TaMoSe<sub>4</sub>, atomically thin sheet by DFT-r2SCAN (remark: doubtful) -> density of states within about 0.4 eV of the Fermi level 0.478 states/eV per atom